Simulation summary

Q: What does RPBE//rev-vdW-DF2 give for cyclo-[C(C(C)(CH3))CCC(C)CHCH] on Ru(0001) (remark: the same calculation in rev-vdW-DF2 missed its lab check)?
A: The formation energy (against CH4(g) and H2(g)) is 13.64 eV.

Task: estimate the r2SCAN on HSE06 geometries result for the Sn-vacancy pair (Sn_Ga–V_Ga) in InGaZnO4 in P2/m, monoclinic (Ga and Zn ordered in rows, charge -1, spin 1/2, about C1 symmetry, nucleus: O with 3 In at 2.09 to 2.11 Å, 3.17 Å from the atom with the most spin) (remark: this charge is never the stable one; in a test radical the isotropic part was over 25% off the all-electron value).
Answer: isotropic ¹⁷O hyperfine coupling a -9.88 MHz and axial ¹⁷O hyperfine coupling b (A∥ = a + 2b) -9.10 MHz

Task: estimate the RPBE//r2SCAN+rVV10 result for the reaction AlMe2(OiPr) → AlMe2* + OiPr* (AlMe2(OiPr) = isopropoxodimethylaluminium) on Cu (111), bare (0.88 nm² supercell) (remark: not checked against measurements).
Answer: reaction energy (from the separated reactants to the adsorbed products) 1.12 eV

Task: estimate the PW6B95-D3(BJ)//ωB97X-D3(BJ) result for the gas-phase oxygen transfer MoCp2 + N2O → MoOCp2 + N2 (remark: the same calculation in ωB97M-V missed its lab check on activation energies).
Answer: activation enthalpy at 298 K (from separated reactants, triplet path) 8.9 kJ/mol

Q: What does optB88-vdW//rev-vdW-DF2 give for the reaction Mo(N(CH3)2)2* → Mo(CH3NCH2)(N(CH3)2)* + H* on Mo/N-terminated β-Mo2N(001) (remark: the same calculation in rev-vdW-DF2 missed its lab check; the barrier may be too low, as DFT didn't follow the whole path)?
A: The activation barrier from the adsorbed reactant is 0.73 eV.

Task: estimate the transition-state theory on rev-vdW-DF2//r2SCAN+rVV10 result for the etch step (*Si)2(*SiH)SiH + CF2(g) → (*Si)(*SiH)SiH-CF2-*Si (CF2 inserting into the Si-Si back bond) on Si(100) 2×1 with both atoms of every dimer bearing one H (1.18 nm² surface cell) (remark: r2SCAN+rVV10 missed its lab check on barriers).
Answer: log10 of the rate of crossing the barrier in s⁻¹ (from the gas at 1 Torr, per free site, 25 °C) -0.4, log10 of the rate of crossing the barrier in s⁻¹ (from the gas at 1 Torr, per free site, 250 °C) 0.2, log10 of the rate of crossing the barrier in s⁻¹ (from the gas at 1 Torr, per free site, 600 °C) 0.7 and log10 of the rate constant of crossing the barrier in s⁻¹ (from the adsorbed state, 25 °C) 7.7

Q: What does DFT (LDA) give for layered hexagonal phase of Al0.67Sc0.33N with a lanthanum cation fraction of 8.33%, constrained to stay flat (on a wurtzite-phase (0001) template at -1% epitaxial strain, single quasirandom Al28Sc16La4N48 supercell) (remark: not checked against measurements)?
A: The lattice constant a is 3.275 Å and the lattice constant c is 4.556 Å.

Q: What does r2SCAN+rVV10 give for the etch step *W + *O → WO(g) (the W is an adatom, and takes O from the terrace) on (110) surface of tungsten carrying 0.9 O per nm² on the terrace (1.13 nm² surface cell) (remark: not checked against measurements)?
A: The reaction energy (to the adsorbed products, before desorption) is 0.81 eV and the reaction energy (to the adsorbed product in its lowest form found) is 0.63 eV.

Task: estimate the RPBE + defect scattering theory result for a W-for-Al substitution (W_Al) in CuAl in C2/m, monoclinic (Al(4i) site with dNN = 2.50 Å (to Cu), cell angle β = 125°) (remark: not checked against measurements).
Answer: residual resistivity in the dilute limit (averaged over directions) 37.5 μΩ cm per at.%

Q: What does optB88-vdW//rev-vdW-DF2 give for the reaction Mo((CH3)3CN)* → Mo(CH3C(CH2)(CH3)N)* + H* on Si-terminated tetragonal MoSi2(112) (remark: this method puts whole depositions too far uphill)?
A: The reaction energy (each species adsorbed separately) is -0.12 eV.

Task: estimate the r2SCAN+rVV10 result for one Sc atom on substrate-free monolayer 1H-MoSe2 with one vacant Mo site (at its adsorption site).
Answer: Bader charge of Sc 1.64 e, Hirshfeld moment of Sc 0.21 μB, net spin moment 3 μB, shortest Sc-Se distance 2.63 Å and shortest Sc-Mo distance 3.40 Å

Task: estimate the rev-vdW-DF2//r2SCAN+rVV10 result for the reaction O-[C3H9Si]* + Hf(MeCp)2Me2 → O-Hf(MeCp)2Me* + [C3H9Si]Me (Hf(MeCp)2Me2 = dimethylbis(methylcyclopentadienyl)hafnium) at a full inhibitor layer of (dimethylamino)trimethylsilane (bound by SiMe3(NMe2) + H* → SiC3H9* + C2H7N; 2.8 per nm²), less one molecule per cell, on a-SiO2 slab with 4.1 surface OH per nm² (1.45 nm² supercell) (remark: not checked against measurements; a higher saddle may lie on the way; from a constrained structure, not a true saddle; one patch of a glass that a learned potential made; the slab has a lower form).
Answer: transition-state energy (relative to the separated reactants) 2.69 eV and activation barrier (from the adsorbed state) 3.49 eV

Q: What does LC-ωPBE-D3(BJ)/SMD//B3LYP-D4 give for the NH3-assisted hydrolysis of the Si–Si bond in the silicon cluster model SiH2(SiH3)-SiH3 in aqueous solution (associative pathway, 3 additional explicit waters, etchant concentration 1 mol/L) (remark: this method missed its lab check)?
A: The Gibbs energy of the product complex relative to the separated reactants (25 °C) is -33.7 kJ/mol.

Task: estimate the rev-vdW-DF2 result for the surface reaction MoO(OH)I2(ads) + H(ads) → MoOI2(ads) + H2O(ads) on Mo(321) (remark: this method puts whole depositions too far uphill; a bond is so stretched that an adsorbate may be little more than its pieces).
Answer: reaction energy (each species adsorbed separately) 1.08 eV

Task: estimate the HSE06-D3(BJ)//r2SCAN+rVV10 result for tricarbonyl(trimethylenemethane)ruthenium adsorbed on a full inhibitor layer of aniline (bound by aniline + OH* → C6H6N* + H2O; 4.5 per nm²) on a-Al2O3 slab with 7.2 surface OH per nm² (1.11 nm² supercell) (remark: not checked against measurements; one patch of a glass that a learned potential made; the slab has a lower form).
Answer: molecular adsorption energy (negative if bound) -0.50 eV

Task: estimate the PBEsol ΔSCF on r2SCAN+rVV10 geometries result for a surface Ru atom (bonded to 6 Al and 4 Ru, and to Ti and I of the adsorbate; 0.2 Å above the adsorbate-free surface's top heavy atom) beside intact adsorbed TiI4 on clean (110) surface of RuAl (1.00 nm⁻² coverage) (remark: its lab check passed, but had no case like this; partly dissociated, with a bond stretched by over 18%; at best metastable, as a reacted form is lower).
Answer: core-level Ru 3d5/2 binding-energy shift (relative to the substrate's own line) 0.34 eV